Calculated properties

- Ga2Y (P6/mmm, no. 191): r2SCAN share of sunlight that a flat surface absorbs 50 %, plasmonic quality −ε1/ε2 at 555 nm 0.00, reflectance at 555 nm 48 %, transmittance of daylight through a film 10 nm thick 26 %, contrast of the reflectance between polarisations at 555 nm 3 points
- Pd2Sb (P63/mmc, no. 194): r2SCAN share of sunlight that a flat surface absorbs 39 %, plasmonic quality −ε1/ε2 at 800 nm 0.44, reflectance at 800 nm 58 %, transmittance of daylight through a film 10 nm thick 29 %, contrast of the reflectance between polarisations at 800 nm 21 points
- ZrRe2 (P63/mmc): r2SCAN share of sunlight that a flat surface absorbs 38 %, plasmonic quality −ε1/ε2 at 633 nm 0.13, reflectance at 633 nm 66 %, transmittance of daylight through a film 10 nm thick 15 %, contrast of the reflectance between polarisations at 633 nm 3 points, mean ε2 of the transitions between bands from 800 to 2500 nm 44.1
- TiAl3-type Pd3In (I4/mmm): r2SCAN share of sunlight that a flat surface absorbs 36 %, plasmonic quality −ε1/ε2 at 633 nm 0.40, reflectance at 633 nm 63 %, transmittance of daylight through a film 10 nm thick 25 %, contrast of the reflectance between polarisations at 633 nm 5 points, ratio of the second-greatest to the greatest of the three principal plasma energies 0.86
- GaPdSc (Pnma, no. 62): r2SCAN share of sunlight that a flat surface absorbs 42 %, plasmonic quality −ε1/ε2 at 633 nm 0.22, reflectance at 633 nm 52 %, transmittance of daylight through a film 10 nm thick 34 %, contrast of the reflectance between polarisations at 633 nm 12 points, ratio of the second-greatest to the greatest of the three principal plasma energies 0.79
- InPd2Y (P63/mmc, no. 194): r2SCAN share of sunlight that a flat surface absorbs 37 %, plasmonic quality −ε1/ε2 at 633 nm 0.76, reflectance at 633 nm 58 %, transmittance of daylight through a film 10 nm thick 50 %, contrast of the reflectance between polarisations at 633 nm 15 points, ratio of the second-greatest to the greatest of the three principal plasma energies 1
- PbMgNa2 (P63/mmc, no. 194), wavelength: 250, thickness: 10: PBEsol share of sunlight that a flat surface absorbs 43 %, transmittance of daylight through a film 10 nm thick 26 %, width of the hyperbolic range of photon energy 0.00 eV, contrast of the reflectance between polarisations at 250 nm 15 points
- Ni2ZrP2 (I4/mmm, no. 139): r2SCAN share of sunlight that a flat surface absorbs 43 %, plasmonic quality −ε1/ε2 at 633 nm 0.00, reflectance at 633 nm 53 %, contrast of the reflectance between polarisations at 633 nm 7 points, ratio of the second-greatest to the greatest of the three principal plasma energies 1
- AgSn2SbTe4 (Cmmm): r2SCAN+rVV10 share of sunlight that a flat surface absorbs 31 %, plasmonic quality −ε1/ε2 at 633 nm 0.13, reflectance at 633 nm 71 %, transmittance of daylight through a film 10 nm thick 8 %, contrast of the reflectance between polarisations at 633 nm 3 points, mean ε2 of the transitions between bands from 800 to 2500 nm 43.5
- Zr4PdZn (Cmmm): r2SCAN share of sunlight that a flat surface absorbs 39 %, plasmonic quality −ε1/ε2 at 633 nm 0.03, reflectance at 633 nm 58 %, transmittance of daylight through a film 10 nm thick 18 %, contrast of the reflectance between polarisations at 633 nm 5 points, mean ε2 of the transitions between bands from 800 to 2500 nm 43.8
- Hg2Pd (P4/mmm, no. 123): r2SCAN share of sunlight that a flat surface absorbs 37 %, plasmonic quality −ε1/ε2 at 633 nm 0.49, reflectance at 633 nm 60 %, transmittance of daylight through a film 10 nm thick 36 %
- NbNiP (Pnma): r2SCAN share of sunlight that a flat surface absorbs 46 %, plasmonic quality −ε1/ε2 at 450 nm 0.00, reflectance at 450 nm 49 %, contrast of the reflectance between polarisations at 450 nm 4 points
- MgPtSn (P-62m): r2SCAN share of sunlight that a flat surface absorbs 34 %, plasmonic quality −ε1/ε2 at 633 nm 0.59, reflectance at 633 nm 67 %, transmittance of daylight through a film 10 nm thick 30 %, contrast of the reflectance between polarisations at 633 nm 7 points
- In7Pd8Nb3 (P4/mmm, no. 123): r2SCAN share of sunlight that a flat surface absorbs 34 %, plasmonic quality −ε1/ε2 at 633 nm 0.42, reflectance at 633 nm 56 %, transmittance of daylight through a film 10 nm thick 34 %, contrast of the reflectance between polarisations at 633 nm 4 points, ratio of the second-greatest to the greatest of the three principal plasma energies 1
- SrPdIn (Pnma): r2SCAN share of sunlight that a flat surface absorbs 40 %, plasmonic quality −ε1/ε2 at 633 nm 0.26, reflectance at 633 nm 52 %, transmittance of daylight through a film 10 nm thick 32 %, contrast of the reflectance between polarisations at 633 nm 15 points
- pyrite-type RhTe2: r2SCAN share of sunlight that a flat surface absorbs 51 %, plasmonic quality −ε1/ε2 at 633 nm 0.00, reflectance at 633 nm 47 %, transmittance of daylight through a film 10 nm thick 22 %, contrast of the reflectance between polarisations at 633 nm 0 points, mean ε2 of the transitions between bands from 800 to 2500 nm 16.6
- Mg2Zn3Al (P63/mmc): r2SCAN share of sunlight that a flat surface absorbs 20 %, plasmonic quality −ε1/ε2 at 250 nm 3.59, reflectance at 250 nm 84 %, transmittance of daylight through a film 10 nm thick 10 %
- full-Heusler TiRu2Ge, wavelength: 633, thickness: 10: PBE share of sunlight that a flat surface absorbs 44 %, transmittance of daylight through a film 10 nm thick 11 %, width of the hyperbolic range of photon energy 0.00 eV, contrast of the reflectance between polarisations at 633 nm 0 points, mean absorption of a small sphere in water from 400 to 700 nm 5.0 μm² per μm³, mean absorption of a small sphere in water from 700 to 1350 nm 1.1 μm² per μm³
- Be5Zr (P6/mmm, no. 191): r2SCAN+rVV10 share of sunlight that a flat surface absorbs 47 %, plasmonic quality −ε1/ε2 at 633 nm 0.00, reflectance at 633 nm 49 %
- PdNiAs (P-62m, no. 189): r2SCAN share of sunlight that a flat surface absorbs 44 %, plasmonic quality −ε1/ε2 at 633 nm 0.00, reflectance at 633 nm 53 %, transmittance of daylight through a film 10 nm thick 26 %, contrast of the reflectance between polarisations at 633 nm 6 points, ratio of the second-greatest to the greatest of the three principal plasma energies 0.96
- TlPt5As (P4/mmm, no. 123): r2SCAN share of sunlight that a flat surface absorbs 38 %, plasmonic quality −ε1/ε2 at 633 nm 0.06, reflectance at 633 nm 63 %, transmittance of daylight through a film 10 nm thick 14 %
- SnPd2Li2 (R-3m, no. 166): r2SCAN share of sunlight that a flat surface absorbs 27 %, plasmonic quality −ε1/ε2 at 633 nm 1.52, reflectance at 633 nm 76 %, transmittance of daylight through a film 10 nm thick 47 %, contrast of the reflectance between polarisations at 633 nm 11 points, ratio of the second-greatest to the greatest of the three principal plasma energies 1
- ZnCa (Pm-3m, no. 221): r2SCAN share of sunlight that a flat surface absorbs 30 %, plasmonic quality −ε1/ε2 at 555 nm 0.06, reflectance at 555 nm 38 %, transmittance of daylight through a film 10 nm thick 37 %, contrast of the reflectance between polarisations at 555 nm 0 points
- Ni2B (I4/mcm, no. 140): r2SCAN share of sunlight that a flat surface absorbs 41 %, plasmonic quality −ε1/ε2 at 633 nm 0.00, reflectance at 633 nm 54 %, transmittance of daylight through a film 10 nm thick 20 %